Computed values

| compound | case | functional | remark | result |
|---|---|---|---|---|
| clean (100)-oriented TiN surface | tricarbonyl(trimethylenemethane)ruthenium adsorbed on a full inhibitor layer of phenol (bound by phenol → C6H5O* + ½ H2; 5.6 per nm²), less one molecule per cell,, cell footprint 1.78 nm² | transition-state theory on rev-vdW-DF2//r2SCAN+rVV10 | not checked against measurements; with estimated vibrations | Arrhenius activation energy of molecular desorption (250 °C) 0.60 eV; log10 of the rate constant of molecular desorption in s⁻¹ (150 °C) 10.3; log10 of the rate constant of molecular desorption in s⁻¹ (250 °C) 11.7; log10 of the rate constant of molecular desorption in s⁻¹ (350 °C) 12.7 |
| amorphous HfO2 with a surface F density of 6.7 nm⁻² | tetrakis(dimethylamido)hafnium adsorbed, surface cell area 1.19 nm², p = 10 Pa | transition-state theory on r2SCAN+rVV10 | not checked against measurements; one patch of a glass that a learned potential made; the slab has a lower form | log10 of the equilibrium fractional coverage by the intact molecule, ignoring reactions (250 °C) 0.0 |
| clean Cu(111) | reaction MoO2Cl2 → MoO2Cl* + Cl* at a full inhibitor layer of acetic acid (bound by AcOH → C2H3O2* + ½ H2; 6.7 per nm²), surface cell area 1.48 nm², p = 10 Pa | transition-state theory on rev-vdW-DF2//r2SCAN+rVV10 | not checked against measurements; from a constrained structure, not a true saddle; the inhibitors move aside, over an unknown barrier; the top may be a constrained point on the way into the layer; with estimated vibrations | log10 of the rate constant of the reaction from the adsorbed state in s⁻¹ (400 °C) 7.6; log10 of the reverse rate constant in s⁻¹ (400 °C) 6.5 |
| amorphous SiO2 with 4.1 OH/nm² | reaction C7H5O2* + H* → PhCOOH at a full inhibitor layer of benzoic acid (bound by PhCOOH + OH* → C7H5O2* + H2O; 3.4 per nm²), cell footprint 1.45 nm² | transition-state theory on HSE06-D3(BJ)//r2SCAN+rVV10 | r2SCAN+rVV10 missed its lab check on layers' densities and losses; an unconfirmed saddle; one patch of a glass that a learned potential made; the loss may only thin the layer; the slab has a lower form; with estimated vibrations | log10 of the net rate per site in s⁻¹, ignoring competing reactions (150 °C) -2.2; log10 of the net rate per site in s⁻¹, ignoring competing reactions (250 °C) 1.8; log10 of the net rate per site in s⁻¹, ignoring competing reactions (350 °C) 4.4; log10 of the net rate per site in s⁻¹, ignoring competing reactions (450 °C) 6.1 |
| W(110) with a (2×1) array of threefold-coordinated O adatoms at a coverage of 0.5 ML | HfCl4 adsorbed on a full inhibitor layer of aniline (bound by aniline → C6H6N* + ½ H2; 3.5 per nm²), cell footprint 1.70 nm² | transition-state theory on optB88-vdW//r2SCAN+rVV10 | not checked against measurements; with estimated vibrations | log10 of the rate constant of molecular desorption in s⁻¹ (150 °C) 11.9; log10 of the rate constant of molecular desorption in s⁻¹ (250 °C) 12.8 |
| clean Ru(0001) | tetrakis(dimethylamido)hafnium adsorbed on a full inhibitor layer of 1-hexene (bound by BuCHCH2 → C6H11* + ½ H2; 4.4 per nm²), surface cell area 1.57 nm², p = 10 Pa | transition-state theory on r2SCAN+rVV10 | not checked against measurements; with estimated vibrations | log10 of the equilibrium fractional coverage by the intact molecule, ignoring reactions (250 °C) -9.1 |